DFT results

crystal & symmetry & method & elastic constant (C11) [GPa] & elastic constant (C12) [GPa] & elastic constant (C13) [GPa] & elastic constant (C22) [GPa] & elastic constant (C23) [GPa] & elastic constant (C33) [GPa] \\
\hline
Mg$_5$Pd$_6$Pt & Immm, No. 71 & r2SCAN & 182 & 107 & 83.3 & 139 & 110 & 169 \\